When SnFeMn6N2 (P4/mmm) is calculated with r²SCAN, the Mn 3d PDOS at EF (states/eV/Mn atom) is 0.37, the Fe 3d PDOS at EF (states/eV/Fe atom) is 0.36, the Sn 5s PDOS at EF (states/eV/Sn atom) is 0.036, the Sn 5p PDOS at EF (states/eV/Sn atom) is 0.27 and the N 2p PDOS at EF (states/eV/N atom) is 0.12.

We ran r²SCAN on Y5AgAu4 (P4/mmm) and found that its Y 4d PDOS at EF (states/eV/Y atom) is 0.65, its Ag 4d PDOS at EF (states/eV/Ag atom) is 0.051 and its Au 5d PDOS at EF (states/eV/Au atom) is 0.075.

We ran r²SCAN on Ti4Pd5Al (Pmmm) and found that its Ti 3d PDOS at EF (states/eV/Ti atom) is 1.08, its Pd 4d PDOS at EF (states/eV/Pd atom) is 0.24 and its Al 3p PDOS at EF (states/eV/Al atom) is 0.38.

We ran r²SCAN on Ag5Br5F2 (C2/m) and found that its Ag 4d PDOS at EF (states/eV/Ag atom) is 0.34, its Br 4p PDOS at EF (states/eV/Br atom) is 0.42 and its F 2p PDOS at EF (states/eV/F atom) is 0.12.

We ran r²SCAN on Cu5Ge2 (Cmcm) and found that its Cu 3d PDOS at EF (states/eV/Cu atom) is 0.12, its Ge 4s PDOS at EF (states/eV/Ge atom) is 0.064 and its Ge 4p PDOS at EF (states/eV/Ge atom) is 0.55.

We ran r²SCAN on MoNb2Zr (P4/mmm) and found that its Zr 4d PDOS at EF (states/eV/Zr atom) is 1.07, its Nb 4d PDOS at EF (states/eV/Nb atom) is 1.08 and its Mo 4d PDOS at EF (states/eV/Mo atom) is 0.64.

When MgLa2Ca (Immm) is calculated with r²SCAN, the Ca 3d PDOS at EF (states/eV/Ca atom) is 0.45, the La 5d PDOS at EF (states/eV/La atom) is 1.04 and the La 4f PDOS at EF (states/eV/La atom) is 0.086.

We ran r²SCAN on MgLaCa (P4/nmm) and found that its Ca 3d PDOS at EF (states/eV/Ca atom) is 0.61, its La 5d PDOS at EF (states/eV/La atom) is 1.05 and its La 4f PDOS at EF (states/eV/La atom) is 0.12.

We ran r²SCAN on InGaS2 (I4/mcm) and found that its In 5s PDOS at EF (states/eV/In atom) is 0.023, its In 5p PDOS at EF (states/eV/In atom) is 0.030, its Ga 4s PDOS at EF (states/eV/Ga atom) is 0.00, its Ga 4p PDOS at EF (states/eV/Ga atom) is 0.002 and its S 3p PDOS at EF (states/eV/S atom) is 0.023.

When Y8Sn3SbTe4 (R-3m) is calculated with r2SCAN+rVV10, the Te 5p PDOS at EF (states/eV/Te atom) is 0.047.

We ran r²SCAN on BaTaS3 (Pm-3m) and found that its Ba 5d PDOS at EF (states/eV/Ba atom) is 0.062, its Ta 5d PDOS at EF (states/eV/Ta atom) is 0.85 and its S 3p PDOS at EF (states/eV/S atom) is 0.088.

When Au4Sn3Bi (Cmmm) is calculated with r²SCAN, the Au 5d PDOS at EF (states/eV/Au atom) is 0.095, the Sn 5s PDOS at EF (states/eV/Sn atom) is 0.067, the Sn 5p PDOS at EF (states/eV/Sn atom) is 0.60, the Bi 6s PDOS at EF (states/eV/Bi atom) is 0.021 and the Bi 6p PDOS at EF (states/eV/Bi atom) is 0.70.

We ran r2SCAN+rVV10 on SnY6Ge2Te3 (C2/m) and found that its Y 4d PDOS at EF (states/eV/Y atom) is 0.16, its Sn 5s PDOS at EF (states/eV/Sn atom) is 0.00, its Sn 5p PDOS at EF (states/eV/Sn atom) is 0.21, its Ge 4s PDOS at EF (states/eV/Ge atom) is 0.00, its Ge 4p PDOS at EF (states/eV/Ge atom) is 0.095 and its Te 5s PDOS at EF (states/eV/Te atom) is 0.001.

We ran r²SCAN on Y3Ag2Ga (P-3m1) and found that its Y 4d PDOS at EF (states/eV/Y atom) is 0.97, its Ag 4d PDOS at EF (states/eV/Ag atom) is 0.060, its Ga 4s PDOS at EF (states/eV/Ga atom) is 0.027 and its Ga 4p PDOS at EF (states/eV/Ga atom) is 0.34.

We ran r²SCAN on Zr2Pd9Sn (P4/mmm) and found that its Zr 4d PDOS at EF (states/eV/Zr atom) is 0.20, its Pd 4d PDOS at EF (states/eV/Pd atom) is 0.067, its Sn 5s PDOS at EF (states/eV/Sn atom) is 0.025 and its Sn 5p PDOS at EF (states/eV/Sn atom) is 0.48.

We ran r²SCAN on Sn6Pt2Pd (P-3m1) and found that its Pd 4d PDOS at EF (states/eV/Pd atom) is 0.18, its Pt 5d PDOS at EF (states/eV/Pt atom) is 0.17, its Sn 5s PDOS at EF (states/eV/Sn atom) is 0.085 and its Sn 5p PDOS at EF (states/eV/Sn atom) is 0.22.

When PdMn4V5 (P4/mmm) is calculated with r²SCAN, the V 3d PDOS at EF (states/eV/V atom) is 0.83, the Mn 3d PDOS at EF (states/eV/Mn atom) is 0.37 and the Pd 4d PDOS at EF (states/eV/Pd atom) is 0.45.

We ran r²SCAN on AgMg3Sc (C2/m) and found that its Sc 3d PDOS at EF (states/eV/Sc atom) is 1.60 and its Ag 4d PDOS at EF (states/eV/Ag atom) is 0.047.

We ran r²SCAN on Ti3RhC2 (P63/mmc) and found that its Ti 3d PDOS at EF (states/eV/Ti atom) is 0.35, its Rh 4d PDOS at EF (states/eV/Rh atom) is 0.43 and its C 2p PDOS at EF (states/eV/C atom) is 0.041.

We ran r²SCAN on WHfB2 (Amm2) and found that its Hf 5d PDOS at EF (states/eV/Hf atom) is 0.18, its W 5d PDOS at EF (states/eV/W atom) is 0.31 and its B 2p PDOS at EF (states/eV/B atom) is 0.038.

When AuNiMn4N2 (P-6m2) is calculated with r²SCAN, the Mn 3d PDOS at EF (states/eV/Mn atom) is 0.29, the Ni 3d PDOS at EF (states/eV/Ni atom) is 0.62, the Au 5d PDOS at EF (states/eV/Au atom) is 0.074 and the N 2p PDOS at EF (states/eV/N atom) is 0.16.

When AgMgBa4 (P4/mmm) is calculated with r²SCAN, the Ba 5d PDOS at EF (states/eV/Ba atom) is 0.94 and the Ag 4d PDOS at EF (states/eV/Ag atom) is 0.030.

When Pd2IrMg3La3 (P-62m) is calculated with r²SCAN, the La 5d PDOS at EF (states/eV/La atom) is 1.10, the La 4f PDOS at EF (states/eV/La atom) is 0.13, the Ir 5d PDOS at EF (states/eV/Ir atom) is 0.38 and the Pd 4d PDOS at EF (states/eV/Pd atom) is 0.098.

We ran r²SCAN on Al4GaCu3Y2 (P-4m2) and found that its Y 4d PDOS at EF (states/eV/Y atom) is 0.69, its Cu 3d PDOS at EF (states/eV/Cu atom) is 0.088, its Ga 4s PDOS at EF (states/eV/Ga atom) is 0.024, its Ga 4p PDOS at EF (states/eV/Ga atom) is 0.20 and its Al 3p PDOS at EF (states/eV/Al atom) is 0.26.

We ran r2SCAN+rVV10 on V2AlTe4 (Fd-3m) and found that its Al 3p PDOS at EF (states/eV/Al atom) is 0.019, its V 3d PDOS at EF (states/eV/V atom) is 0.82, its Te 5s PDOS at EF (states/eV/Te atom) is 0.004 and its Te 5p PDOS at EF (states/eV/Te atom) is 0.071.

When Mo2Ti4C3As3 (C2/c) is calculated with r²SCAN, the Ti 3d PDOS at EF (states/eV/Ti atom) is 0.54, the Mo 4d PDOS at EF (states/eV/Mo atom) is 0.55, the C 2p PDOS at EF (states/eV/C atom) is 0.060, the As 4s PDOS at EF (states/eV/As atom) is 0.010 and the As 4p PDOS at EF (states/eV/As atom) is 0.094.

We ran r²SCAN on AlZn2Au4Ag (R-3m) and found that its Ag 4d PDOS at EF (states/eV/Ag atom) is 0.041, its Au 5d PDOS at EF (states/eV/Au atom) is 0.064, its Zn 3d PDOS at EF (states/eV/Zn atom) is 0.005 and its Al 3p PDOS at EF (states/eV/Al atom) is 0.32.

When Ni2Ba3Sb4 (C2/m) is calculated with r2SCAN+rVV10, the Ba 5d PDOS at EF (states/eV/Ba atom) is 0.31, the Ni 3d PDOS at EF (states/eV/Ni atom) is 0.71, the Sb 5s PDOS at EF (states/eV/Sb atom) is 0.019 and the Sb 5p PDOS at EF (states/eV/Sb atom) is 0.46.

We ran r²SCAN on ScZr2TiBi2 (I4mm) and found that its Sc 3d PDOS at EF (states/eV/Sc atom) is 0.95, its Zr 4d PDOS at EF (states/eV/Zr atom) is 1.11, its Ti 3d PDOS at EF (states/eV/Ti atom) is 1.16, its Bi 6s PDOS at EF (states/eV/Bi atom) is 0.007 and its Bi 6p PDOS at EF (states/eV/Bi atom) is 0.11.

When Zr2Ga2Al (P4/mbm) is calculated with r²SCAN, the Zr 4d PDOS at EF (states/eV/Zr atom) is 0.60, the Ga 4s PDOS at EF (states/eV/Ga atom) is 0.004, the Ga 4p PDOS at EF (states/eV/Ga atom) is 0.096 and the Al 3p PDOS at EF (states/eV/Al atom) is 0.082.

When Ag2Mg4La (P42/mnm) is calculated with r²SCAN, the La 5d PDOS at EF (states/eV/La atom) is 1.42, the La 4f PDOS at EF (states/eV/La atom) is 0.091 and the Ag 4d PDOS at EF (states/eV/Ag atom) is 0.030.

When filled skutterudite Ir4BaAs12 is calculated with r²SCAN, the Ba 5d PDOS at EF (states/eV/Ba atom) is 0.48, the Ir 5d PDOS at EF (states/eV/Ir atom) is 0.67, the As 4s PDOS at EF (states/eV/As atom) is 0.14 and the As 4p PDOS at EF (states/eV/As atom) is 0.33.